melt-quenched amorphous InGaZnO4 (quench rate 270 K/ps), O atom (bonded to 1 Ga and 3 Zn at 1.91 to 2.12 Å), pristine, quenched model 2 | r2SCAN with semicore states (remark: such values missed their lab check; a learned potential made the glass) | electric quadrupole coupling constant C_Q of the O-17 nucleus 2.94 MHz